Simulation summary

## ZnSb₂O₆ in P4₂/mnm
strained cells' stresses (r2SCAN) results
longitudinal elastic modulus (AMSET input): 325 GPa